{"formula": "Ta substituting for one Ru atom 2.3 Å beneath the stepped Ru(10-15) surface", "xc": "r2SCAN+rVV10 on rescaled rev-vdW-DF2 geometries", "remark": "the same calculation in rev-vdW-DF2 missed its lab check on pure metals", "Ta_Ru defect formation energy with chemical potentials from solid Ta and solid Ru [eV]": -1.24, "energy change on moving the impurity to this site from an equivalent site 3.9 Å below the surface [eV]": -0.31}
{"formula": "clean GaAs(110) surface after uptake of 8.9 Cl atoms/nm²", "case": "removal of one surface atom as AsCl3(g), lateral cell area of 1.35 nm²", "xc": "HSE06//r2SCAN+rVV10", "remark": "not checked against measurements; a rebuilt layer, which a real surface needn't reach; an upper bound", "removal energy at the easiest site found, with any ligands taken from the surface [eV]": 3.09}
{"formula": "F–Fe pair (neutral atoms, isolated)", "case": "lowest-energy spin-unrestricted solution found", "xc": "scalar-relativistic LDA", "remark": "unlike r2SCAN's", "Nα − Nβ at R = 0.4 Å": 1}
{"formula": "the aqueous oxidation of the Ge-Ge bond of GeH(GeH3)(SiH3)-GeH3 (a cluster model of SiGe) by H2O2", "case": "3 further explicit waters, etchant at 1 mol/L, one-step oxidation", "xc": "ωB97M-V/SMD//B3LYP-D4", "remark": "this method missed its lab check", "Gibbs free energy of the reactant complex relative to the separated reactants at 25 °C [kJ mol⁻¹]": 27.0, "relative free energy of the product complex (PC) at 25 °C, with the sum of the isolated reactants set to zero [kJ mol⁻¹]": -318.2}
{"formula": "Fe–Kr pair (neutral atoms, isolated)", "case": "lowest state found, classical two-body scattering using the repulsive portion of V(R), COM collision energy", "xc": "scalar-relativistic r2SCAN", "remark": "not checked against measurements", "diffusion cross section at 100 eV [Å²]": 3.84, "diffusion cross section at 300 eV [Å²]": 2.38, "diffusion cross section at 1000 eV [Å²]": 1.29, "diffusion cross section at 3000 eV [Å²]": 0.649}
{"formula": "the reaction Mo(NH2)F6* → MoF6* + NH2* on Mo/N-terminated β-Mo2N(001)", "xc": "harmonic transition-state theory on optB88-vdW//rev-vdW-DF2", "remark": "the same calculation in rev-vdW-DF2 missed its lab check on barriers; the barrier may be too low, as DFT didn't follow the whole path", "200 °C forward rate constant, log10(k/s⁻¹)": 9.9, "300 °C forward rate constant, log10(k/s⁻¹)": 10.5, "400 °C forward rate constant, log10(k/s⁻¹)": 11.0, "log₁₀(k_−1/s⁻¹), reverse step, per site with θ = 1 for each reacting adsorbate, T = 300 °C": 6.0}
{"formula": "the Cu vacancy on fcc Cu(331)", "case": "ideal cut", "xc": "DFT-r2SCAN", "remark": "not checked against measurements", "energy of formation relative to the bulk [eV]": 0.30}
{"formula": "O vacancy near the interface of SiO2 on the polar faces of GaN", "case": "3.0 Å into the amorphous SiO2 from interface 1, the Ga face, (0001), of GaN against SiO2, total charge 0, reaction: Si-Si + H2 → Si-H + H-Si", "xc": "r2SCAN + transition-state theory with a kT/h prefactor", "remark": "one path at one site in one model; may include a change elsewhere in the stack; not checked against measurements", "log10 of the forward rate constant (s⁻¹) from the ZPE-corrected barrier at 125 °C": -19.8, "log10 of the forward rate constant (s⁻¹) from the ZPE-corrected barrier at 400 °C": -6.2, "common logarithm of the zero-point-corrected back-reaction rate in s⁻¹ at 125 °C": -19.0, "common logarithm of the zero-point-corrected back-reaction rate in s⁻¹ at 400 °C": -5.7}
{"formula": "bare a-InGaZnO4", "case": "etch step *Ga + *OH + HCl(g) → *Ga-Cl + H2O(g) (HCl turning OH into H2O, with its Cl going to Ga; once the site has reacted with 1 HCl), lateral cell area of 1.16 nm²", "xc": "RPBE//r2SCAN+rVV10", "remark": "not checked against measurements; one patch of a glass that a learned potential made; other bonds change too", "ΔE_rxn (separated reactants → separated products, most favourable site found) [eV]": -0.60}
{"formula": "vitreous Ta2O5", "case": "reaction Ta-O + H2 → Ta-H + H-O of one molecule with one Ta-O bond, one representative site, d(Ta–O) = 2.02 Å, ∠Ta–O–Ta = 167°, attacked Ta bound to 6 O, leaving O to 2 Ta", "xc": "PBE0-D3(BJ) on r2SCAN+rVV10 geometries", "remark": "barely checked against measurements; a learned potential made the glass; probably about 0.2 eV too low, to judge by coupled cluster on molecules; the search is unsure in glasses with a metal; reducing the cations instead may be far more favourable; the attacked bond doesn't fully break; a higher saddle may lie on the way", "transition-state energy relative to the gas-phase molecule and pristine glass [eV]": 2.26, "reaction barrier measured from the molecule's most stable state beside the bond [eV]": 2.33}
{"formula": "MoOI2 on tetragonal MoSi2(112) with Si termination", "xc": "rev-vdW-DF2", "remark": "some starts fell apart, so it may be short-lived", "shortest Mo–Si bond length between adsorbate and surface [Å]": 2.47, "minimum Mo(ads)-Mo(surf) bond distance [Å]": 3.11, "shortest I–Si bond length between adsorbate and surface [Å]": 2.67, "shortest O–Si bond length between adsorbate and surface [Å]": 1.66, "shortest O–Mo bond length between adsorbate and surface [Å]": 2.31, "intramolecular Mo–I bond length of the adsorbed species [Å]": 2.85}
{"formula": "gas-phase dissociative electron attachment e⁻ + PMe2(iPr) → PMe(iPr) + CH3⁻", "xc": "PBE0-D3(BJ)//ωB97X-D3(BJ)", "remark": "not checked against measurements", "thermodynamic threshold (T = 0 K) [eV]": 3.12}
{"formula": "(0001) face of beta-Si3N4 carrying 6.0 NH2 sites and 6.0 NH sites per nm²", "case": "band of the N-H stretch of weakly hydrogen-bonded NH bonded to Hf and Si (one mode per cell) at the reacting site after the step N-H* + Hf(NMe2)4 → N-Hf(NMe2)3* + HNMe2, lateral cell size 1.5 nm²", "xc": "DFT-PBEsol", "remark": "not checked against measurements; the product may have lower forms", "IR band intensity per simulation cell (electric field along the surface normal) [km/mol]": 7.2}
{"formula": "corundum (Al2O3)", "case": "F incorporated on the O sublattice paired with a vacant Al site, most stable configuration of each charge state", "xc": "DFT-HSE06", "remark": "its two charges lie on unlike sites or axes; not checked against measurements", "charge-state transition level (-1/-2) referenced to the VBM [eV]": 1.73, "linear pressure coefficient of ε(-1/-2) − E_VBM [meV/GPa]": 5, "pressure coefficient of EC − ε(-1/-2) [meV/GPa]": 46}
{"formula": "H atom transfer from adsorbed SiHCl to the Si-terminated Mo5Si3(110) surface, leaving SiCl*", "xc": "RPBE//rev-vdW-DF2", "remark": "not checked against measurements", "ΔEr (each adsorbed species calculated separately) [eV]": -0.23}
{"formula": "Si(100)-(2×1), with one OH and one H on each dimer, and every OH on the same side of the row", "case": "etch step (*Si)2(*SiH)Si(OH) + HF(g) + H2O(g) → (*Si)2(*SiH)SiF + H2O(g) + H2O(g) (HF replacing OH, with H2O as the proton's relay), 1.18 nm² cell", "xc": "transition-state theory on HSE06-D3(BJ)//r2SCAN+rVV10", "remark": "r2SCAN+rVV10 missed its lab check on barriers; a higher saddle may lie on the way; the products lie above the transition state", "log10(k/s⁻¹) from the adsorbed state at 25 °C": -2.3, "log10(k/s⁻¹) from the adsorbed state at 250 °C": 3.6, "log10(k/s⁻¹) from the adsorbed state at 600 °C": 6.6}
{"formula": "In-Zn-O in the amorphous phase (In:Zn at. ratio 1:3)", "case": "O atom (of a hydroxyl; neighbours Zn at 2.05 Å (which has 4 O), In at 2.21 Å (6 O), Zn at 2.25 Å (5 O); H at 0.989 Å; 0.99 Å from the defect) at interstitial H (charge -1; as a hydroxyl; nearest metals Zn at 2.0 Å, Zn at 2.2 Å, Zn at 2.6 Å, In at 2.6 Å and Zn at 2.7 Å)", "xc": "LAK ΔSCF on r2SCAN geometries", "remark": "a learned potential made the glass; it may ionize in a larger cell; metals trap two of the electrons, and in HSE06 such forms are almost never as stable as charge +1; without the cell's charged background, about 0.2 eV higher per unit of positive charge", "O 1s core-level shift (CLS) from the mean O binding energy in the pristine film [eV]": 0.62}
{"formula": "SiMe3(OMe) adsorbed on bare θ-TaN(0001), ending in Ta", "case": "undissociated, 1.12 molecules/nm²", "xc": "vdW-DF2", "remark": "the surface is metastable, as it has a lower form; at best metastable, as a reacted form is lower in r2SCAN+rVV10", "shortest bond from adsorbate O to surface Ta [Å]": 2.49}
{"formula": "SiH4* on diamond(100)-2×1 with singly H-terminated dimer atoms", "case": "undissociated, 0.99 molecules/nm²", "xc": "r2SCAN+rVV10", "remark": "not checked against measurements", "adsorption energy, defined as E(adsorbate/surface) − E(surface) − E(free adsorbate) [eV]": -0.17}
{"formula": "the reaction Ni(acac)* → Ni* + acac* on Ni(111)", "case": "acac: acetylacetonate", "xc": "optB88-vdW//rev-vdW-DF2", "remark": "this method puts whole depositions too far uphill", "ΔEr (each adsorbed species calculated separately) [eV]": 0.48}
{"formula": "[Ag(HSO4)(H2O)3] = [Ag(SO4)(H2O)3]⁻ + H⁺ in aqueous solution", "case": "ligand, in any protonation state: sulfate", "xc": "ωB97M-V/C-PCM//B3LYP-D4 with no outer waters and a literature proton hydration energy", "remark": "the same calculation in ωB97M-V/SMD missed its lab check; a structure keeps a stray imaginary mode", "pKa (25 °C)": 1.1}
{"formula": "the reaction C2H6* → C2H5* + H* on Al/Ir-terminated IrAl(110)", "xc": "RPBE//rev-vdW-DF2", "remark": "the reactant is unbound in this method, so this means little", "barrier height from the adsorbed reactant to the transition state [eV]": 0.88}
{"formula": "Si0.5Ge0.5(100)-(2×1), with one H on each dimer atom, then modified (H replaced by Cl: 6.5 per nm²)", "case": "recoil ejection of Cl from the surface, 1.22 nm² slab at 0 K, outermost Cl with 1 bond to substrate Ge, launched at 4.014 eV along the outward normal, single run", "xc": "r2SCAN molecular dynamics", "Cl restoring force (t = 13.19 fs) [eV/Å]": 2.34, "Cl restoring force (t = 25.17 fs) [eV/Å]": 1.98, "Cl restoring force (t = 43.24 fs) [eV/Å]": 1.44, "Cl restoring force (t = 66.26 fs) [eV/Å]": 0.68, "Cl restoring force (t = 94.08 fs) [eV/Å]": 0.32}
{"formula": "interstitial Na in amorphous WO3", "case": "Fermi level at the middle of the band gap", "xc": "HSE06 on r2SCAN geometries", "remark": "not checked against measurements; a learned potential made the glass", "stable charge state q [e]": 1}
{"formula": "amorphous-phase Ga2O3", "case": "O atom (bonded to 3 Ga at 1.85 to 2.03 Å), pristine structure from quench run 3", "xc": "LAK on r2SCAN geometries", "remark": "such values missed their lab check; a learned potential made the glass", "nuclear quadrupole coupling constant C_Q of ¹⁷O [MHz]": 4.93}
{"formula": "an isolated pair of neutral P and Mn atoms", "case": "lowest electronic state found, relative to the separate atoms", "xc": "scalar-relativistic CCSD(T)", "remark": "not checked against measurements", "interaction energy at a separation of 0.5 Å [eV]": 774.9, "interaction energy at a separation of 0.6 Å [eV]": 453.8, "interaction energy at a separation of 0.7 Å [eV]": 278.0, "interaction energy at a separation of 0.8 Å [eV]": 167.0, "interaction energy at a separation of 0.9 Å [eV]": 99.68, "interaction energy at a separation of 1 Å [eV]": 61.36}
{"formula": "pristine RuAl (110) facet", "case": "surface Ru atom (bonded to 6 Al and 4 Ru, and to N of the adsorbate; 0.2 Å above the adsorbate-free surface's top heavy atom) beside reacted SiMe3(NHSiMe3) (split into C5H16NSi2 (on Ru) and CH3 (on Ru)), surface coverage 1.00 nm⁻²", "xc": "PBEsol ΔSCF on r2SCAN+rVV10 geometries", "remark": "its lab check passed, but had no case like this; its calibration, in a metal, may not carry over; other products may be lower", "Fermi-referenced Ru 3d5/2 XPS binding energy calibrated to a single measured peak [eV]": 278.91}
{"formula": "O-adsorbed Si-terminated CoSi2(100) surface of the fluorite phase, 1 O atom per cell", "case": "surface unit cell of area 113 Å²", "xc": "DFT-r2SCAN", "remark": "not checked against measurements; the bare face reconstructs in this cell", "share of surface-reflected electrons that conserve k∥": 0.52, "electron interband reflection coefficient": 0.45}
{"formula": "polar Pca2₁ phase of ZrO2 with 6.25 cat.% In and compensating vacancies on 1.56% of O sites", "case": "zero stress, single Zr30In2O63 SQS, single domain, axis 1 ∥ long axis, axis 3 ∥ P (fluorite reference)", "xc": "r2SCAN+rVV10", "remark": "not checked against measurements", "elastic constant C11 [GPa]": 360, "elastic constant C22 [GPa]": 379, "elastic constant C33 [GPa]": 378, "elastic constant C23 [GPa]": 129, "elastic constant C13 [GPa]": 113, "elastic constant C12 [GPa]": 145}
{"formula": "Ag", "sg": "No. 225", "case": "self-supporting film (orientation (111), thickness 0.24 nm), 1 monolayer, 300 K, transport along [10-1]", "xc": "PBEsol on rescaled r2SCAN geometries", "remark": "not checked against measurements", "width-normalized ballistic conductance [G₀/nm]": 3.08, "G_ballistic/A [×10¹⁵ S/m²]": 1.02, "area-normalized ballistic conductance relative to bulk": 1.10, "bulk-normalized conductivity (CRTA, same τ as bulk)": 1.17}
{"formula": "Ir(MeCp)(chd) adsorbed on Ir(211)", "case": "chd: 1,3-cyclohexadiene", "xc": "r2SCAN+rVV10//rev-vdW-DF2", "remark": "the same calculation in rev-vdW-DF2 missed its lab check; some starts fell apart, so it may be short-lived", "energy of adsorption (negative = exothermic) [eV]": -5.58, "formation energy (reference species: Ir(s), CH4(g), H2(g)) [eV]": 9.61}
{"formula": "bare Mo(110)", "case": "reaction [C5H4N]* + Mo(CO)6 → [C5H4N]Mo(CO)5* + CO at a full inhibitor layer of pyridine (bound by pyridine → C5H4N* + ½ H2; 4.6 per nm²), 1.54 nm² cell, gas at 10 Pa", "xc": "transition-state theory on optB88-vdW//r2SCAN+rVV10", "remark": "not checked against measurements; a higher saddle may lie on the way; from a constrained structure, not a true saddle; with estimated vibrations", "log₁₀ of the net reaction rate per surface site (s⁻¹) at 150 °C, side reactions ignored": -40.2, "log₁₀ of the net reaction rate per surface site (s⁻¹) at 250 °C, side reactions ignored": -33.2, "log₁₀ of the net reaction rate per surface site (s⁻¹) at 350 °C, side reactions ignored": -28.4}